compound	symmetry	system	theory	remark	N↑ − N↓ in the atom's Voronoi cell [electrons]
4H-SiC	P63mc	P on C's site next to interstitial O, 4H polytype, charge 0, spin 1/2, on the quasi-cubic site of C, about C1 symmetry, nucleus: Si with 4 C at 1.88 to 1.90 Å, 2.69 Å from the atom with the most spin	r2SCAN on HSE06 geometries	this charge is never the stable one; probably depends on the cell's size; sensitive to the k-mesh	0.051